First-principles data

When the Si-Si bond-breaking attack of OH⁻(aq) on the Si(SiH3)F2-SiH3 cluster model of silicon (6 further explicit waters, etchant at 1 mol/L, associative path) is calculated with PBE0-D3(BJ)/SMD//B3LYP-D4 (remark: this method missed its lab check; the change with temperature is unreliable; the vibrations don't confirm a saddle), the log10 of the Eyring rate per bond in s⁻¹ (80 °C, 1 mol/L of etchant) is 7.3.

We ran r2SCAN-D4/SMD//B3LYP-D4 on H3PO4-induced cleavage of the Sn-O bond in the Sn(OH)3-OIn(OH)2(H2O) cluster model of an In, Ga, Zn or Sn oxide (e.g. IGZO or ITO), in aqueous solution (3 further explicit waters, etchant at 1 mol/L, a path on which the metal first binds the new group) (remark: this method missed its lab check; the change with temperature is unreliable; the metal has fewer neighbors than in many solids, so may react far more easily than its film; the metal may hold too few waters; ωB97M-V's barriers on metals are below measured ones; forms with a further bridge, which can be much lower, were left out) and found that its log10 of the Eyring rate per bond in s⁻¹ (80 °C, 1 mol/L of etchant) is 3.7 and its log10 of the Eyring rate per bond in s⁻¹ (160 °C, 1 mol/L of etchant) is 5.3.

We ran LC-ωPBE-D3(BJ)/SMD//B3LYP-D4 on aqueous Zr-O scission with OH⁻ as the etching species (Zr(OH)3-OZr(OH)3 cluster for ZrO2) (3 further explicit waters, etchant at 1 mol/L, hydrolysis) (remark: this method missed its lab check; the change with temperature is unreliable; the metal has fewer neighbors than in many solids, so may react far more easily than its film; the metal may hold too few waters; ωB97M-V's barriers on metals are below measured ones; forms with a further bridge, which can be much lower, were left out) and found that its log10 of the Eyring rate per bond in s⁻¹ (80 °C, 1 mol/L of etchant) is 5.6.

We ran LC-ωPBE-D3(BJ)/SMD//B3LYP-D4 on the aqueous oxidation of the Ge-Si bond of GeH2(SiH3)-SiH3 (a cluster model of SiGe) by H2O2 (2 further explicit waters, etchant at 1 mol/L, multistep oxidation) (remark: this method missed its lab check; the change with temperature is unreliable; ωB97M-V's barriers for Ge and SiGe are far above those from measured etch rates) and found that its log10 of the Eyring rate per bond in s⁻¹ (80 °C, 1 mol/L of etchant) is -12.1.

When acid attack by aqueous H3O⁺ on the silicon nitride model cluster SiF3-N(SiH3)2 with hydrolysis of its Si–N bond (2 further explicit waters, etchant at 1 mol/L, associative path) is calculated with ωB97M-V/C-PCM//B3LYP-D4 (remark: this method missed its lab check; the change with temperature is unreliable; ωB97M-V's Si-N barriers are far below those from measured etch rates), the log10 of the Eyring rate per bond in s⁻¹ (80 °C, 1 mol/L of etchant) is -1.0 and the log10 of the Eyring rate per bond in s⁻¹ (160 °C, 1 mol/L of etchant) is -0.3.

We ran r2SCAN-D4/SMD//B3LYP-D4 on aqueous Hf-O scission with HF2⁻ as the etching species (HfF3-OHf(OH)3 cluster for HfO2) (3 further explicit waters, etchant at 1 mol/L, a path on which the metal first binds the new group) (remark: this method missed its lab check; the change with temperature is unreliable; the metal has fewer neighbors than in many solids, so may react far more easily than its film; the metal may hold too few waters; ωB97M-V's barriers on metals are below measured ones; forms with a further bridge, which can be much lower, were left out) and found that its log10 of the Eyring rate per bond in s⁻¹ (80 °C, 1 mol/L of etchant) is 4.7.

When the aqueous-phase reaction in which the HO2⁻ anion oxidizes the Si-H bond of a Si(SiH3)3-H cluster used to model silicon (6 further explicit waters, etchant at 1 mol/L, one-step oxidation) is calculated with PBE0-D3(BJ)/SMD//B3LYP-D4 (remark: this method missed its lab check; the change with temperature is unreliable), the log10 of the Eyring rate per bond in s⁻¹ (80 °C, 1 mol/L of etchant) is -1.7.

We ran r2SCAN-D4/SMD//B3LYP-D4 on the aqueous cleavage of the Ge-O bond of Ge(OH)3-OGe(OH)3 (a cluster model of GeO2) by H3PO4 (no further explicit waters, etchant at 1 mol/L, associative path) (remark: this method missed its lab check; the change with temperature is unreliable) and found that its log10 of the Eyring rate per bond in s⁻¹ (80 °C, 1 mol/L of etchant) is 7.6 and its log10 of the Eyring rate per bond in s⁻¹ (160 °C, 1 mol/L of etchant) is 7.5.

When the aqueous cleavage of the Sn-O bond of Sn(OH)3-OSn(OH)3 (a cluster model of SnO2) by acid hydrolysis with H3O⁺ (3 further explicit waters, etchant at 1 mol/L, hydrolysis) is calculated with ωB97M-V/C-PCM//B3LYP-D4 (remark: this method missed its lab check; the change with temperature is unreliable; the metal has fewer neighbors than in many solids, so may react far more easily than its film; the metal may hold too few waters; ωB97M-V's barriers on metals are below measured ones; forms with a further bridge, which can be much lower, were left out), the log10 of the Eyring rate per bond in s⁻¹ (80 °C, 1 mol/L of etchant) is 4.6 and the log10 of the Eyring rate per bond in s⁻¹ (160 °C, 1 mol/L of etchant) is 6.0.

When the breaking of the silicon-silicon bond in SiH2(SiH3)-SiH3 (a molecular model of silicon) by HF under aqueous conditions (4 further explicit waters, etchant at 1 mol/L, direct path with no adduct) is calculated with ωB97M-V/C-PCM//B3LYP-D4 (remark: this method missed its lab check; the change with temperature is unreliable), the log10 of the Eyring rate per bond in s⁻¹ (80 °C, 1 mol/L of etchant) is -5.9.

We ran ωB97M-V/C-PCM//B3LYP-D4 on the aqueous cleavage of the Si-N bond of Si(OH)3-N(SiH3)2 (a cluster model of silicon nitride) by water (helped by acetic acid) (3 further explicit waters, etchant at 1 mol/L, associative path) (remark: this method missed its lab check; the change with temperature is unreliable; ωB97M-V's Si-N barriers are far below those from measured etch rates) and found that its log10 of the Eyring rate per bond in s⁻¹ (80 °C, 1 mol/L of etchant) is -1.2.

When the aqueous cleavage of the Si-H bond of Si(SiH3)F2-H (a cluster model of silicon) by NH2O⁻ (3 further explicit waters, etchant at 1 mol/L, associative path) is calculated with r2SCAN-D4/SMD//B3LYP-D4 (remark: this method missed its lab check; the change with temperature is unreliable), the log10 of the Eyring rate per bond in s⁻¹ (80 °C, 1 mol/L of etchant) is 6.7.